{"compound": "amorphous InGaZnO4 of low density (5.24 g/cm³)", "system": "Ga atom (bonded to 4 O; 3.09 Å from the defect) at an O vacancy holding two H (charge 0; as two H on metals; the missing O was bonded to 2 In and 2 Zn; nearest metals Zn at 2.1 Å, In at 2.2 Å, Zn at 2.6 Å, In at 3.2 Å and Ga at 3.4 Å)", "method": "DFT (r2SCAN)", "remark": "not checked against measurements; a learned potential made the glass; includes a lasting rearrangement of the glass; with the core hole its sign may differ", "initial-state gallium 1s core-electron binding energy minus its mean value in the film without defects [eV]": -0.02, "initial-state Ga 1s core-level binding energy shift relative to the same atom in the defect-free structure [eV]": 0.01}